Calculated properties

formula  space group  functional  result  experiment
SnCo2Mg2Ge  P4/nmm  r2SCAN  volumetric mass density 5.83 g/cm3; energy above the convex hull of competing phases 63 meV/atom; cohesive energy of the solid 3.45 eV per atom; electronic density of states at the Fermi level N(EF) 0.38 per eV per atom  -
triiron aluminide  P4/mmm  r2SCAN  volumetric mass density 6.61 g/cm3; energy above the convex hull of competing phases 49 meV/atom; cohesive energy of the solid 4.54 eV per atom; electronic density of states at the Fermi level N(EF) 0.46 per eV per atom  Fe3Al (DO3, Fm-3m): density 6720 kg/m³ (nominal Fe3Al, alloy listed with about 2.5 wt% Cr and 1 wt% Nb)
PtTaCu2Te4  Fmm2  r2SCAN+rVV10  volumetric mass density 8.05 g/cm3; cohesive energy of the solid 4.24 eV per atom; electronic density of states at the Fermi level N(EF) 0.676 per eV per atom  -
Pb2Ni5Ta  I4/mmm  r2SCAN  volumetric mass density 10.91 g/cm3; cohesive energy of the solid 4.72 eV per atom; electronic density of states at the Fermi level N(EF) 0.428 per eV per atom  -
ScIrTe  F-43m  r2SCAN  volumetric mass density 9.68 g/cm3; energy above the convex hull of competing phases 76 meV/atom; cohesive energy of the solid 5.49 eV per atom  -
Pt23Ti3Mg2  P4mm  r2SCAN  volumetric mass density 18.34 g/cm3; energy above the convex hull of competing phases 14 meV/atom; cohesive energy of the solid 5.91 eV per atom; electronic density of states at the Fermi level N(EF) 0.78 per eV per atom  -
SnSiSeS  P21/m  r2SCAN+rVV10  volumetric mass density 4.52 g/cm3; energy above the convex hull of competing phases 283 meV/atom; cohesive energy of the solid 3.75 eV per atom  -
BiSnSe3  P21/m  r2SCAN+rVV10  volumetric mass density 6.76 g/cm3; energy above the convex hull of competing phases 50 meV/atom; cohesive energy of the solid 3.22 eV per atom; electronic density of states at the Fermi level N(EF) 0.46 per eV per atom  -
RbNa2Al3Ti6N12  P-3m1  r2SCAN+rVV10  volumetric mass density 4.47 g/cm3; energy above the convex hull of competing phases 80 meV/atom; cohesive energy of the solid 5.70 eV per atom  -
VLi3Se4  I-42m  r2SCAN  volumetric mass density 3.36 g/cm3; energy above the convex hull of competing phases 51 meV/atom; cohesive energy of the solid 3.52 eV per atom  -
La2O  P4/mmm  r2SCAN+rVV10  volumetric mass density 7.16 g/cm3; energy above the convex hull of competing phases 30 meV/atom; cohesive energy of the solid 5.83 eV per atom; electronic density of states at the Fermi level N(EF) 0.97 per eV per atom  -
Ti3C2Bi2  R-3m  r2SCAN+rVV10  volumetric mass density 8.19 g/cm3; energy above the convex hull of competing phases -13 meV/atom; cohesive energy of the solid 5.73 eV per atom; electronic density of states at the Fermi level N(EF) 0.34 per eV per atom  -